Computed values

| Crystal | Space group | Theory | Theoretical energy gap [eV] |
|---|---|---|---|
| orthorhombic ScTaO4 | Cmmm, #65 | GW (G0W0 from LDA) | 4.21 |